hafnium iron silicide (Hf3FeSi3) [#12] was studied in r2SCAN meta-GGA, where its number of electrons in occupied 5d states per Hf atom equals 3.2, its occupied Hf 5d band center relative to the Fermi level equals -2.60 eV, its number of electrons in occupied 3d states per Fe atom equals 7.0, its occupied Fe 3d band center relative to the Fermi level equals -2.14 eV, its number of electrons in occupied 3p states per Si atom equals 3.0 and its occupied Si 3p band center relative to the Fermi level equals -3.88 eV.
Within r2SCAN meta-GGA, intermetallic Ca3Zn3Al2 [#62] is found to have a number of electrons in occupied 3d states per Zn atom of 10, an occupied Zn 3d band center relative to the Fermi level of -7.39 eV, a number of electrons in occupied 3p states per Al atom of 3.5 and an occupied Al 3p band center relative to the Fermi level of -2.20 eV.
Within r2SCAN+rVV10, sodium cadmium phosphide (Na4CdP2) [#166] is found to have a number of electrons in occupied 4d states per Cd atom of 9.9, a cadmium 4d band centre (filled states only, valence band top at zero) of -8.59 eV, a number of electrons in occupied 3p states per P atom of 4.7 and a phosphorus 3p band centre (filled states only, valence band top at zero) of -1.19 eV.
Within r2SCAN+rVV10, C4H6ClN3O5 [#29] is found to have a number of electrons in occupied 2p states per N atom of 3.9, a nitrogen 2p band centre (filled states only, valence band top at zero) of -6.03 eV, a number of electrons in occupied 3p states per Cl atom of 1.4 and a chlorine 3p band centre (filled states only, valence band top at zero) of -7.58 eV.
Within r2SCAN meta-GGA, intermetallic LaY2Ru [#63] is found to have a number of electrons in occupied 5d states per La atom of 2.4, an occupied La 5d band center relative to the Fermi level of -1.74 eV, a number of electrons in occupied 4f states per La atom of 0.2, an occupied La 4f band center relative to the Fermi level of -1.66 eV, a number of electrons in occupied 4d states per Y atom of 1.9 and an occupied Y 4d band center relative to the Fermi level of -1.56 eV.
pyrochlore Lu2Mn2O7 was studied in r2SCAN+U, where its number of electrons in occupied 2p states per O atom equals 4.9 and its oxygen 2p band centre (filled states only, valence band top at zero) equals -2.61 eV.
potassium indium neptunium oxide (K2InNpO6) [#225] was studied in r2SCAN meta-GGA, where its number of electrons in occupied 6d states per Np atom equals 1.8, its neptunium 6d band centre (filled states only, valence band top at zero) equals -3.01 eV, its number of electrons in occupied 5f states per Np atom equals 3.5, its neptunium 5f band centre (filled states only, valence band top at zero) equals -2.10 eV, its number of electrons in occupied 2p states per O atom equals 4.7 and its oxygen 2p band centre (filled states only, valence band top at zero) equals -1.86 eV.
Within r2SCAN meta-GGA, Th2Ge [I4/mcm] is found to have a number of electrons in occupied 6d states per Th atom of 2.9, an occupied Th 6d band center relative to the Fermi level of -1.51 eV, a number of electrons in occupied 5f states per Th atom of 0.4, an occupied Th 5f band center relative to the Fermi level of -1.18 eV, a number of electrons in occupied 4s states per Ge atom of 1.3 and an occupied Ge 4s band center relative to the Fermi level of -8.26 eV.
Within r2SCAN+rVV10, Na2ScCl5 [Cmcm] is found to have a number of electrons in occupied 3d states per Sc atom of 1.5, a number of electrons in occupied 3p states per Cl atom of 5.6 and a chlorine 3p band centre (filled states only, valence band top at zero) of -1.36 eV.
Within r2SCAN+U, Zn2Fe3RhO8 [R-3m] is found to have a number of electrons in occupied 2p states per O atom of 5.2 and an oxygen 2p band centre (filled states only, valence band top at zero) of -3.92 eV.
Within r2SCAN meta-GGA, barium iridium vanadium oxide (BaIrV2O8) [#147] is found to have a number of electrons in occupied 5p states per Ba atom of 5.9, a barium 5p band centre (filled states only, valence band top at zero) of -11.86 eV, a number of electrons in occupied 5d states per Ir atom of 6.5, an iridium 5d band centre (filled states only, valence band top at zero) of -3.68 eV, a number of electrons in occupied 3d states per V atom of 3.0 and a vanadium 3d band centre (filled states only, valence band top at zero) of -4.43 eV.
Within r2SCAN meta-GGA, Am4Pd3Cu [Pmm2] is found to have a number of electrons in occupied 6d states per Am atom of 1.8, an occupied Am 6d band center relative to the Fermi level of -2.34 eV, a number of electrons in occupied 5f states per Am atom of 6.7, an occupied Am 5f band center relative to the Fermi level of -0.54 eV, a number of electrons in occupied 4d states per Pd atom of 9.3 and an occupied Pd 4d band center relative to the Fermi level of -3.26 eV.